First-principles data

Within r2SCAN+U shifted to the HSE06 gap, orthorhombic Li<sub>6</sub>NiO<sub>4</sub> (space group Pmmn) is found to have an energy at which direct absorption first reaches 1 per micrometre of 4.60 eV, a calculated absorption onset relative to the band gap of 0.62 eV, an energy at which direct absorption first reaches 10 per micrometre of 4.98 eV, a direct absorption coefficient at 589 nm of 0.00 per μm and a photovoltaic efficiency limit of a 0.5 μm film from direct optical transitions of 0.0 %. LaF3 (space group P63/mmc) was studied in r2SCAN shifted to the HSE06 gap, where its energy at which direct absorption first reaches 1 per micrometre equals 9.62 eV, its calculated absorption onset relative to the band gap equals 0.16 eV, its energy at which direct absorption first reaches 10 per micrometre equals 9.86 eV, its direct absorption coefficient at 589 nm equals 0.00 per μm and its photovoltaic efficiency limit of a 0.5 μm film from direct optical transitions equals 0.0 %. triclinic CaLa<sub>2</sub>CoO<sub>6</sub> (space group P-1) was studied in r2SCAN+U shifted to the HSE06 gap, where its energy at which direct absorption first reaches 1 per micrometre equals 3.20 eV, its calculated absorption onset relative to the band gap equals 0.09 eV, its energy at which direct absorption first reaches 10 per micrometre equals 3.55 eV, its direct absorption coefficient at 589 nm equals 0.00 per μm and its photovoltaic efficiency limit of a 0.5 μm film from direct optical transitions equals 2.8 %. Rb4Ge(P2S6)2 (space group C2/c) was studied in r2SCAN+rVV10 shifted to the HSE06 gap, where its energy at which direct absorption first reaches 1 per micrometre equals 3.32 eV, its calculated absorption onset relative to the band gap equals 0.15 eV, its energy at which direct absorption first reaches 10 per micrometre equals 3.99 eV, its direct absorption coefficient at 589 nm equals 0.00 per μm and its photovoltaic efficiency limit of a 0.5 μm film from direct optical transitions equals 2.1 %. glaserite-type K<sub>3</sub>LuV<sub>2</sub>O<sub>8</sub> was studied in r2SCAN shifted to the HSE06 gap, where its energy at which direct absorption first reaches 1 per micrometre equals 5.11 eV, its calculated absorption onset relative to the band gap equals 0.12 eV, its energy at which direct absorption first reaches 10 per micrometre equals 5.34 eV, its direct absorption coefficient at 589 nm equals 0.00 per μm and its photovoltaic efficiency limit of a 0.5 μm film from direct optical transitions equals 0.0 %. α-calcium pentafluoroaluminate (space group C2/c) was studied in r2SCAN shifted to the HSE06 gap, where its energy at which direct absorption first reaches 1 per micrometre equals 10.03 eV, its calculated absorption onset relative to the band gap equals 0.39 eV, its energy at which direct absorption first reaches 10 per micrometre equals 10.87 eV, its direct absorption coefficient at 589 nm equals 0.00 per μm and its photovoltaic efficiency limit of a 0.5 μm film from direct optical transitions equals 0.0 %. Within r2SCAN shifted to the HSE06 gap, triclinic MgMoO<sub>4</sub>·H<sub>2</sub>O (space group P-1) is found to have an energy at which direct absorption first reaches 1 per micrometre of 5.81 eV, a calculated absorption onset relative to the band gap of 0.12 eV, an energy at which direct absorption first reaches 10 per micrometre of 5.90 eV, a direct absorption coefficient at 589 nm of 0.00 per μm and a photovoltaic efficiency limit of a 0.5 μm film from direct optical transitions of 0.0 %. Within r2SCAN+rVV10 shifted to the HSE06 gap, triclinic HSCl<sub>7</sub> (space group P-1) is found to have an energy at which direct absorption first reaches 1 per micrometre of 3.44 eV, a calculated absorption onset relative to the band gap of 0.06 eV, an energy at which direct absorption first reaches 10 per micrometre of 3.58 eV, a direct absorption coefficient at 589 nm of 0.00 per μm and a photovoltaic efficiency limit of a 0.5 μm film from direct optical transitions of 1.5 %. Within r2SCAN shifted to the HSE06 gap, β-trisilicon tetranitride (space group P6<sub>3</sub>/m) is found to have an energy at which direct absorption first reaches 1 per micrometre of 6.56 eV, a calculated absorption onset relative to the band gap of 0.79 eV, an energy at which direct absorption first reaches 10 per micrometre of 7.29 eV, a direct absorption coefficient at 589 nm of 0.00 per μm and a photovoltaic efficiency limit of a 0.5 μm film from direct optical transitions of 0.0 %. Within r2SCAN+rVV10 shifted to the HSE06 gap, monoclinic C<sub>15</sub>H<sub>10</sub>O<sub>6</sub>Zn (space group P2/c) is found to have an energy at which direct absorption first reaches 1 per micrometre of 3.65 eV, a calculated absorption onset relative to the band gap of 0.13 eV, an energy at which direct absorption first reaches 10 per micrometre of 4.07 eV, a direct absorption coefficient at 589 nm of 0.00 per μm and a photovoltaic efficiency limit of a 0.5 μm film from direct optical transitions of 0.7 %. hexagonal thulium orthoferrite (space group P6<sub>3</sub>cm) was studied in r2SCAN+U shifted to the HSE06 gap (remark: 4f levels left out), where its energy at which direct absorption first reaches 1 per micrometre equals 3.05 eV, its calculated absorption onset relative to the band gap equals 0.01 eV, its energy at which direct absorption first reaches 10 per micrometre equals 3.13 eV, its direct absorption coefficient at 589 nm equals 0.00 per μm and its photovoltaic efficiency limit of a 0.5 μm film from direct optical transitions equals 4.0 %. Within r2SCAN shifted to the HSE06 gap, monoclinic Ra<sub>2</sub>LaNbO<sub>6</sub> (space group C2/m) is found to have an energy at which direct absorption first reaches 1 per micrometre of 4.71 eV, a calculated absorption onset relative to the band gap of 0.24 eV, an energy at which direct absorption first reaches 10 per micrometre of 5.34 eV, a direct absorption coefficient at 589 nm of 0.00 per μm and a photovoltaic efficiency limit of a 0.5 μm film from direct optical transitions of 0.0 %. Within r2SCAN shifted to the HSE06 gap, orthorhombic PtF<sub>4</sub> (platinum(IV) fluoride) (space group Fdd2) is found to have an energy at which direct absorption first reaches 1 per micrometre of 3.45 eV, a calculated absorption onset relative to the band gap of 0.02 eV, an energy at which direct absorption first reaches 10 per micrometre of 3.59 eV, a direct absorption coefficient at 589 nm of 0.00 per μm and a photovoltaic efficiency limit of a 0.5 μm film from direct optical transitions of 1.4 %. Within r2SCAN+rVV10 shifted to the HSE06 gap, monoclinic Sr<sub>2</sub>SiSe<sub>2</sub>S<sub>2</sub> (space group P2<sub>1</sub>/m) is found to have an energy at which direct absorption first reaches 1 per micrometre of 3.75 eV, a calculated absorption onset relative to the band gap of 0.28 eV, an energy at which direct absorption first reaches 10 per micrometre of 4.48 eV, a direct absorption coefficient at 589 nm of 0.00 per μm and a photovoltaic efficiency limit of a 0.5 μm film from direct optical transitions of 0.5 %. Within r2SCAN+rVV10 shifted to the HSE06 gap, monoclinic PbTcO<sub>4</sub>Cl (space group C2/m) is found to have an energy at which direct absorption first reaches 1 per micrometre of 3.22 eV, a calculated absorption onset relative to the band gap of 0.14 eV, an energy at which direct absorption first reaches 10 per micrometre of 3.38 eV, a direct absorption coefficient at 589 nm of 0.00 per μm and a photovoltaic efficiency limit of a 0.5 μm film from direct optical transitions of 2.6 %. rhombohedral RaSrBr<sub>4</sub> (space group R-3m) was studied in r2SCAN+rVV10 shifted to the HSE06 gap, where its energy at which direct absorption first reaches 1 per micrometre equals 5.66 eV, its calculated absorption onset relative to the band gap equals 0.36 eV, its energy at which direct absorption first reaches 10 per micrometre equals 6.29 eV, its direct absorption coefficient at 589 nm equals 0.00 per μm and its photovoltaic efficiency limit of a 0.5 μm film from direct optical transitions equals 0.0 %.